Calculations on interstitial O near the interface of amorphous Al2O3 on bixbyite In2O3(001) (0.0 Å into the amorphous Al2O3 from interface 2, bonded to 2 Al + 1 O at charge +2, bonded to 4 In at charge -2) with TASK (remark: one site in one model; the glass itself may hold the carrier; not converged with the cell's size; the same calculation in HSE06 missed its lab check) yield a transition level above valence band of bixbyite In2O3 (+2/0) of 0.59 eV.